First-principles data

Pb$_{5}$SnSe$_{6}$ (Amm2, orthorhombic), nanosheet, 1 monolayer by rSCAN (remark: doubtful) => VBM depth below vacuum 4.44 eV
SrMgPd$_{5}$P$_{2}$ (P4/mmm, tetragonal) by r2SCAN => near-Fermi-level density of states (DOS, window half-width ≈ 0.4 eV) 0.312 states/eV per atom
orthorhombic YInO$_{3}$ by SevenNet-l3i5 (machine-learned potential) => E$_{form}$ -2.51 eV per atom
(010) Ag$_{2}$Al surface (P2$_{1}$/m, monoclinic), 7.5 Å thin film by PBEsol => near-Fermi-level density of states (DOS, window half-width ≈ 0.2 eV) 0.283 states/eV per atom
Rb$_{2}$PdSe$_{2}$ (Immm, orthorhombic) by r²SCAN+D3(BJ)-ATM => calculated widest band gap in the vicinity of the Fermi level 1.127 eV, calculated electronic gap between occupied and empty levels 1.127 eV
(001) Mg$_{2}$Y surface (I4$_{1}$/amd, tetragonal), 20.6 Å thin film by LDA => calculated band-gap energy 0.00 eV
Ta$_{2}$Co$_{3}$Au$_{2}$ (R-3m, rhombohedral), neutral gold monovacancy, simulation box of 28 atoms by PBEsol+DMFT => largest screened d-shell local moment in the paramagnetic phase 0.621 μB, largest instantaneous d-electron local moment 1.539 μB
HgZn2S2Se (P3m1), (11-20) surface, 7.9 Å film by PBEsol => VBM depth below vacuum 5.78 eV
(010) Ca$_{5}$As$_{4}$P$_{4}$ surface (C2/m, monoclinic), 12.1 Å thin film by HSE06 => VBM depth below vacuum 4.07 eV
K$_{2}$PbSnAs$_{2}$ (P3m1, trigonal) by PBEsol => elastic stiffness constant C$_{13}$ 15.59 GPa, elastic stiffness constant C$_{33}$ 35.07 GPa, elastic stiffness constant C$_{44}$ 15.03 GPa, isotropic Poisson ratio (VRH) 0.250, longitudinal sound velocity v$_{l}$ (polycrystalline) 3.096 km/s, polycrystalline transverse sound velocity 1.786 km/s
(001) CoAsTe surface (P2$_{1}$3, cubic), 8.9 Å thin film by LDA => work function 4.85 eV
Zr$_{2}$TaGe$_{6}$ (C222, orthorhombic) by r2SCAN => mean Ta–neighbor distance (10 nearest neighbors) 2.849 angstrom
ZnMoO4 (P2/c), Br substituting for O (2-fold site), 1 in 16 by PBEsol (remark: doubtful: two programs disagree under PBEsol) => maximum site-projected spin moment 0.430 μB
SrH$_{2}$S$_{2}$ (P-3m1, trigonal), nanosheet, 2-layer-thick film by BEEF-vdW => reciprocal of the direction-averaged inverse hole effective mass 0.893 mₑ
NbCuSe2 (P63mc), neutral Cu interstitial, 32-atom cell by optB88-vdW => near-Fermi-level density of states (DOS, window half-width ≈ 0.4 eV) 0.241 states/eV per atom
Si$_{2}$CN$_{4}$ (Pc, monoclinic), selenium at the silicon position, 1 in every 8 substituted by HSE06 (remark: doubtful: the cell isn't fully relaxed) => substitutional energy 7.00 eV